DFT results

[hybrid DFT (HSE06)] Al2Ga2Sc3N7 (R3m, No. 160), ε = +2.4% along [11-20], all other strain components zero (remark: doubtful): conduction-band effective mass = 0.43 m_e
[DFT (PBEsol)] MgBePb4S6 (Cm): conduction-band effective mass = 0.29 m_e
[DFT (LDA)] C8H5ClN4 (P-1), at 4.5 GPa: conduction-band effective mass = 1.24 m_e
[vdW-DF-cx] KLi3Ta4O12 (Im-3) (remark: doubtful): conduction-band effective mass = 0.49 m_e
[DFT (r2SCAN)] BaSr2AlO4F (I4/mcm): conduction-band effective mass = 1.12 m_e
[LAK] TaLuO4 (Cmc21, No. 36), ε = +3% along [001], all other strain components zero: conduction-band effective mass = 1.67 m_e
[optB88-vdW] C2N2O6S2 (C2/c, No. 15), under 6 GPa: conduction-band effective mass = 2.48 m_e
[DFT (r2SCAN)] MoCa2SrN4 (Pmn21, No. 31), under 8 GPa (remark: doubtful): conduction-band effective mass = 1.62 m_e
[DFT (PBEsol)] CdZn4Se3Te2 (Cm): conduction-band effective mass = 0.08 m_e
[r2SCAN+SOC] hexagonal La2O3 (P-3m1), +1.5% shear strain between [1-100] and [0001] (remark: doubtful): conduction-band effective mass = 1.33 m_e
[DFT (PBEsol)] BiInK2I6 (R3, No. 146): conduction-band effective mass = 0.27 m_e
[r2SCAN+D3(BJ)] AgGaP2Se6 (P-31c), -1% biaxial strain in the (0001) plane: conduction-band effective mass = 0.22 m_e
[HISS] C3H3BrN2O3 (P21/m), +0.5% biaxial strain in the (001) plane: conduction-band effective mass = 4.05 m_e
[DFT (PBEsol)] Mn2PbCl6 (P-31m, No. 162), ε = +2% along [0001], all other strain components zero: conduction-band effective mass = 1.20 m_e
[TASK] InTlF6 (R-3, No. 148), using the TlGaF6 cell parameters: conduction-band effective mass = 0.65 m_e
[DFT (PBEsol)] BiCaBaBr (R-3m, No. 166), ε = -4.5% along [1-100], all other strain components zero (remark: doubtful): conduction-band effective mass = 0.66 m_e
[hybrid DFT (HSE06)] Mo2WS6, two-dimensional (2D) nanosheet, biaxial in-plane strain ε = +3%: conduction-band effective mass = 0.29 m_e
[DFT (LDA)] SnSi5C6 (R3), -2% uniaxial strain along [0001] (remark: doubtful): conduction-band effective mass = 0.38 m_e
[r2SCAN+rVV10] RuLaSrBaO6 (F-43m, No. 216) (remark: not the ground state): conduction-band effective mass = 0.78 m_e
[rev-vdW-DF2] Ag2N2C2SO (Pm, No. 6): conduction-band effective mass = 0.76 m_e
[DFT (r2SCAN)] LiNbO3-type ZnGeO3, under 1.5 GPa: conduction-band effective mass = 0.25 m_e
[hybrid DFT (HSE06)] Rb6H4ClF (C2/m, No. 12): conduction-band effective mass = 0.51 m_e
[HSE06+D3] Xe (Im-3m), +2.4% shear strain between [001] and [110]: conduction-band effective mass = 0.46 m_e
[HISS+SOC] C2H4N2Te2 (P21/c, No. 14): conduction-band effective mass = 0.99 m_e